Simulation summary

o-hafnium dioxide (Pca2₁, orthorhombic), Si–Si defect pair (SiHf–SiHf), charge state 0, C1 symmetry by PBEsol at r2SCAN's lattice → mean distance from Si to 2 O neighbours (for the defect's Si with the shorter distance to its nearest O, 96-site cell) 1.720 Å, mean distance from Si to 3 O neighbours (for the defect's Si with the longer distance to its nearest O, 96-site cell) 1.761 Å
α-quartz silicon dioxide, interstitial Si (Siᵢ), charge state +4, C1 symmetry by r²SCAN (remark: further local modes may be missing) → interatomic distance d_Si–O from the defect Si, averaged over 2 adjacent O atoms 1.575 angstrom, net spin magnetic moment 0 μ_B